DFT results

orthorhombic ordered Sr0.75Ca0.25AuSb (Fmm2) by PET-OMAD-S (machine-learned potential) => polycrystalline shear modulus in the Voigt-Reuss-Hill approximation 27.02 GPa, Young's modulus (Voigt–Reuss–Hill average) 69.27 GPa, frequency of the highest optical mode at Γ in the computed cell 178.6 cm^-1, Poisson's ratio (Hill) 0.282, longitudinal sound velocity vl (polycrystalline) 3.320 km/s, shear sound speed (polycrystalline) 1.829 km/s
Sn2SeTe (Pmmn) by DFT-r2SCAN => ΔHf -0.32 eV/atom
monoclinic ordered Cs0.5Rb1.5TlAgTe2 (Pm) by PBE0-1/3 (remark: without LO-TO splitting) => highest optical phonon frequency at Γ 138 cm^-1
1T-SiTe2 (P-3m1), +2.4% equibiaxial strain in (0001), other strain components zero by DFT (LDA) (remark: without LO-TO splitting) => highest optical phonon frequency at Γ 309 cm^-1